first transition state in the aqueous oxidation of the Ge-Ge bond of Ge(OH)3-GeH3 (a cluster model of germanium) by HO2⁻, 3 further explicit waters, etchant at 1 mol/L, multistep oxidation; at this point: Ge-O forms
functional: ωB97M-V/SMD//B3LYP-D4
Wiberg bond order between the central Ge and the leaving Ge: 0.90
IAO net charge q(Ge) of the central atom: 1.35 e
net atomic charge of the leaving Ge from IAO population analysis: 0.24 e
Wiberg bond index (WBI) for the incipient Ge–O bond: 0.10

Mg-substituted ZnO in the layered hexagonal phase, kept flat, with Mg at 33.3% cation-site occupancy, film constrained in plane to the (0001) net of the wurtzite phase, equibiaxial strain 0%, alloy modeled by one Zn₃₂Mg₁₆O₄₈ SQS
functional: HSE06 on r²SCAN+rVV10 geometries
remark: not checked against measurements
energy relative to the wurtzite film: 237.1 meV per formula unit

Ni2Al3 [P-3m1], O migration by the interstitial mechanism
functional: r²SCAN+rVV10 on rescaled r²SCAN geometries
remark: not checked against measurements; a lower path may have been missed; reaching this path from the most stable site may cost more
classical (001) in-plane migration barrier (no ZPE): 0.91 eV
migration energy E_m within the (001) plane including r2SCAN ZPE: 0.91 eV

solid Ni(C12H28NP2Se)2 (C12H28NP2Se has SMILES CC(C)P(N=P([Se-])(C(C)C)C(C)C)C(C)C), molecular solid crystallizing in P21/c, primitive cell containing 2 formula units
functional: rev-vdW-DF2
remark: this method missed its lab check on differences between like compounds
ΔZPE of sublimation: -3.6 kJ mol⁻¹

gas-phase dissociation RhCp(CO)(CNMe) → RhCp(CO) + CNMe, CNMe: methyl isocyanide
functional: PBE0-D3(BJ)//ωB97X-D3(BJ)
remark: not checked against measurements; a ground state's spin is unsure
D_0: 2.47 eV

gaseous RhCl(CO)2, partial pressure 10 Pa in 100 Pa of N₂
functional: unimolecular rate theory on r²SCAN-D4//PBE0-D3(BJ)
remark: the same calculation in ωB97M-V missed its lab check on main-group rates; faster routes may be missing
decadic logarithm of the maximum total rate coefficient for single-step unimolecular decomposition in s⁻¹ at 100 °C: -14.2
decadic logarithm of the maximum total rate coefficient for single-step unimolecular decomposition in s⁻¹ at 200 °C: -7.2
decadic logarithm of the maximum total rate coefficient for single-step unimolecular decomposition in s⁻¹ at 300 °C: -2.7
decadic logarithm of the maximum total rate coefficient for single-step unimolecular decomposition in s⁻¹ at 400 °C: 0.5
T at which k_uni,max = 0.01 s⁻¹ (upper bound, all one-step unimolecular decomposition channels): 320 °C

β-N₄Si₃ [P6₃/m], Au dopant on a Si site (AuSi), most stable geometry for each charge state
functional: HSE06
remark: not checked against measurements
charge-state -3 relaxation volume, Fermi level pinned to the valence band edge: 14.1 Å³
relaxation volume for q = -3, E_F at the CBM: 7.4 Å³
biaxial strain coefficient of the formation energy ((001) plane, tensile strain positive) in charge state -3, Fermi energy at the valence-band maximum: -328 meV/%
lowest slope of formation energy vs. tensile strain among defect orientations, uniaxial stress along [100], charge -3, Fermi level at the valence band maximum: -169 meV/%
formation energy change per unit tensile strain under [100] uniaxial stress, highest value over orientations, q = -3, E_F at the valence band maximum: 15 meV/%

4H-SiC [P63mc], interstitial Co, net spin 1 μB at charge 0 and 0 μB at charge -1
functional: HISS
remark: one charge is never the lowest (negative U); such values missed their lab check
PL band width W(0 K) for electron capture by the 0 state: 0.38 eV
PL band width W(0 K) for hole capture by the -1 state: 0.41 eV

AsTa [I4₁md], unsupported (001) film with a thickness of 1.17 nm, made, thickness: 8 atomic layers, termination: asymmetric (Ta on top), temperature: 300 K, transport axis: in-plane <100> with the higher conductance
functional: RPBE on rescaled r²SCAN geometries
remark: not checked against measurements; a lower magnetic state may have been missed
ballistic conductance per unit width at E − E_F = -0.2 eV: 6.85 G₀/nm
ballistic conductance per unit width at E − E_F = -0.1 eV: 6.17 G₀/nm
ballistic conductance per unit width at E − E_F = +0.1 eV: 4.38 G₀/nm
ballistic conductance per unit width at E − E_F = +0.2 eV: 4.59 G₀/nm

gaseous RuOCl3⁻, singlet, anion of: trichlorooxoruthenium
functional: r²SCAN-D4//ωB97X-D3(BJ)
E_el(S = 1) − E_el(S = 0): 0.35 eV

a-SiO₂ surface at a coverage of 4.1 OH/nm², band of the antisymmetric Si-O stretch of O bonded to two Si (mixed with the Si-O stretch of OH bonded to Si; the lower in wavenumber of 2 such; one mode per cell) at the reacting site after the step O-H* + O-SiMe2(NMe2)* → (O)2SiMe2* + HNMe2 (earlier: SiMe2(NMe2)2 binds at O-H and loses NMe2 as HNMe2), 1.5 nm² supercell
functional: rev-vdW-DF2
remark: such values missed their lab check in r2SCAN+rVV10; one small patch, and a learned potential made the glass; the product may have lower forms
harm. freq.: 913 cm⁻¹

Si-Ge bond breaking by HF₂⁻(aq) in SiGe modeled as a Si(SiH₃)₂(OH)-GeH₃ cluster, 3 added explicit waters, c(etchant) = 1 mol/L, along the associative path
functional: PBE0-D3(BJ)/SMD//B3LYP-D4
remark: this method missed its lab check; rough, as its top isn't a saddle; ωB97M-V's barriers for Ge and SiGe are far above those from measured etch rates
Gibbs free energy of activation ΔG‡ at 25 °C for the greatest climb from the reactants or any previously reached minimum: 72.2 kJ mol⁻¹
log10(k_Eyring/s⁻¹) per bond at 25 °C with 1 mol/L etchant: 0.2

AlNi [Pm-3m], under uniaxial strain perpendicular to (111), in-plane lattice parameters fixed
functional: r²SCAN
lowest vibrational frequency of a small supercell strained 12% in tension (rigid translations removed, imaginary shown as negative): 0.32 THz

In dangling bond (back-bonded to two As and one O) near the HfO₂/In-terminated InAs(001) interface, 0.3 Å into the InAs from interface 1, the upper cation-terminated (001) face of InAs against HfO2, total charge +1, reaction: In-H + H in a bond of the channel → bare In + H2
functional: HSE06
remark: one path at one site in one model; the bonds that change differ from those named; not checked against measurements
ΔE of the initial state vs. lone neutral DB, free H₂ and one hole at E_VBM(InAs): -0.73 eV
transition state (TS) energy with the zero set at the non-interacting neutral dangling bond, gas-phase H₂ and InAs valence-band-edge hole: 0.07 eV
energy of the reaction end point, taking the isolated charge-neutral dangling bond plus H₂(g) plus a hole at the InAs VBM as zero: -0.84 eV

O⁻ formation from gaseous IO₂ by electron-induced ion-pair dissociation, leaving IO⁺
functional: B2GP-PLYP-D3(BJ)//ωB97X-D3(BJ)
remark: not checked against measurements
thermochemical threshold at 0 K: 10.71 eV

baddeleyite-type HfO₂, Ta interstitial (Taᵢ), spin magnetic moments of 0 and 1 μB in charge states +3 and +2, respectively
functional: r²SCAN
remark: the spin is unsure; a lower electronic state was found; such values missed their lab check
relaxation energy in charge state +3, from the equilibrium geometry of charge state +2: 0.87 eV
electron–phonon coupling strength (Huang–Rhys factor) in charge state +3, from the geometry of charge state +2: 25
effective phonon energy ħΩ in charge state +3, along the +3/+2 configuration coordinate: 27 meV
relaxation energy in charge state +2, from the equilibrium geometry of charge state +3: 0.90 eV
electron–phonon coupling strength (Huang–Rhys factor) in charge state +2, from the geometry of charge state +3: 26
effective phonon energy ħΩ in charge state +2, along the +3/+2 configuration coordinate: 28 meV

Ru_i in amorphous Ga₂O₃, averaged over cells with only the lowest-energy site of each counted
functional: r²SCAN+rVV10 on r²SCAN geometries
remark: not checked against measurements; a learned potential made the glass; charge or spin leaves the guest in some cells; an electronic state is unsure
ε(+3/+2) − E_v: 1.88 eV

cyclo[C(C(C)(CH₃))CCC(C)CHCH](ads) on Ru(0001)
functional: RPBE//rev-vdW-DF2
remark: the same calculation in rev-vdW-DF2 missed its lab check
formation energy w.r.t. CH₄(g) + H₂(g): 13.64 eV

clean GaAs(001)-c(4×4)α, neutral Sb atom on As's site, 1.28 nm² cell
functional: HSE06-D3(BJ)//r²SCAN+rVV10
remark: r2SCAN+rVV10 missed its lab check
segregation energy from the eighth atomic layer to the sixth atomic layer (negative if favourable): 0.01 eV

reaction CpH* → (Cp)* + H* on Si-terminated ZrSi2(021) (axes c < a < b)
functional: rev-vdW-DF2
breaking C-H bond distance at the TS: 1.41 angstrom
rigid-slab imaginary frequency at the first-order saddle point, given as a positive number: 1040 cm⁻¹
q_Bader(ads) at the TS: -0.75 e
ΔZPE‡ (forward): -0.18 eV

amorphous In-Ga-O with In:Ga = 1:1, O atom (neighbours In at 2.11 Å (which has 5 O), In at 2.14 Å (6 O), In at 2.19 Å (5 O), In at 2.55 Å (5 O); 3.18 Å from the defect) at an O vacancy holding one H (charge +1; as H on metal; the missing O was bonded to 3 In; nearest metals In at 2.0 Å, In at 2.2 Å, In at 2.5 Å, Ga at 3.4 Å and In at 3.4 Å)
functional: LAK ΔSCF on r²SCAN geometries
remark: not checked against measurements; a learned potential made the glass; without the cell's charged background, about 0.2 eV higher per unit of positive charge
ΔBE(O 1s) relative to the O mean in the defect-free film: 0.10 eV

S-decorated O vacancy near the interface of amorphous Al₂O₃ on amorphous InGaZnO₄, 0.7 Å into the a-InGaZnO₄ from interface 2
functional: HISS
remark: one site in one model; shallow levels aren't counted; includes a wider rearrangement of the stack
equilibrium trap charge state with E_F at E_v of a-InGaZnO₄: 4 e
stable charge state at the CBM of amorphous InGaZnO₄: 0.00 e

SiH₃N(C(CH₃)(NCH₃))(CH₃)* on CoSi₂(111) (Si-terminated)
functional: RPBE//rev-vdW-DF2
remark: the same calculation in rev-vdW-DF2 missed its lab check
adsorption energy ΔE_ads (exothermic negative): 0.32 eV
formation energy with CH₄(g), NH₃(g), SiH₄(g) and H₂(g) as reference species: 5.59 eV

1T-PtSe₂ monolayer, free-standing, with one top-side Se point vacancy and one Sc atom
functional: rev-vdW-DF2 on r²SCAN+rVV10 geometries
remark: the same calculation in r2SCAN+rVV10 missed its lab check; a lower state that displaces an atom of the sheet isn't counted
E_b at the lowest-energy site, relative to the free atom (positive = bound): 5.99 eV
energy of the lowest-energy site referenced to the adatom on the pristine sheet: -1.75 eV

CH₂CHC + O → CHCHC + OH reaction with all species adsorbed on Ir(111)
functional: optB88-vdW//rev-vdW-DF2
remark: not checked against measurements
reaction energy at infinite separation of the adsorbed species: 0.44 eV

hydroxylated β-Ga₂O₃ substrate, (010) face, OH site density 5.8 nm^-2 (terminal) and 5.8 nm^-2 (bridging), reaction O-GaMe2* + O → O-GaMe(CH2)* + OH (hydrogen abstraction by a radical; following O-H* + GaMe3 → O-GaMe2* + CH4; the grafted Ga is bonded to one O and one OH of the surface), surface cell area 1.37 nm²
functional: RPBE//r²SCAN+rVV10
remark: not checked against measurements
ΔE_ads before reaction (negative if bound): -0.31 eV
overall reaction energy, from separated reactants to separated products: -0.32 eV

LaMg₂Pd [Cmcm], r²SCAN geometry, a < c < b setting
functional: HSE06 + Boltzmann transport with a constant relaxation time
remark: the same calculation in r2SCAN missed its lab check on Hall coefficients for a constant mean free path; the mean Hall coefficient's sign depends on the scattering that is assumed; so anisotropic that a polycrystal's value can lie far from the mean
ordinary R_H (B ∥ a, B → 0, 295 K): 4.22 ×10⁻¹⁰ m³/C
ordinary R_H (B ∥ b, B → 0, 295 K): -4.62 ×10⁻¹⁰ m³/C
normal Hall coefficient at 295 K in a weak magnetic field parallel to c (negative for n-type conduction): -9.81 ×10⁻¹⁰ m³/C
295 K ordinary Hall coeff. (low field, avg. over directions, − for electrons, + for holes): -3.41 ×10⁻¹⁰ m³/C

the reaction SiI2* → SiI* + I* on Si-terminated IrSi(011) (axes b < a < c)
functional: harmonic transition-state theory on RPBE//rev-vdW-DF2
200 °C forward rate constant, log10(k/s⁻¹): 10.7
300 °C forward rate constant, log10(k/s⁻¹): 11.0
400 °C forward rate constant, log10(k/s⁻¹): 11.3
log10 of the reactive sticking coefficient at 300 °C: 0.0

W(CO)₆ adsorbed on the bare (110) facet of Mo, coverage 0.89 × 10¹⁴ cm⁻², molecular state
functional: r²SCAN+rVV10
remark: this method missed its lab check; partly dissociated, with a bond stretched by over 18%
adsorbate binding energy E_b (more negative = stronger binding): -5.32 eV

Al [Fm-3m], Ta on Al's site at the 1/2⟨110⟩ edge dislocation, Burgers vector 1/2⟨110⟩, line along ⟨112⟩, glide plane (111), one defect per 9.8 Å of line
functional: PBEsol
remark: the same calculation in r2SCAN missed its lab check; only the best place tried, as it's hardly bound or is repelled
dislocation binding energy E_b (E_b > 0 means attraction): -0.04 eV

gas-phase reaction Ru(EtCp)(dmpd) → Ru(EtCp) + dmpd, dmpd: 2,4-dimethylpentadienyl
functional: ωB97M-V//PBE0-D3(BJ)
remark: not checked against measurements; unsure, as CCSD(T) disagrees
298 K enthalpy of reaction: 505.7 kJ mol⁻¹

gaseous MoCpH2, name: (cyclopentadienyl)dihydridomolybdenum
functional: ωB97M-V//ωB97X-D3(BJ)
E(cation, rearranged minimum) − E(cation, neutral geometry): -1.40 eV
anion energy change on optimisation from the neutral molecule's geometry: -0.26 eV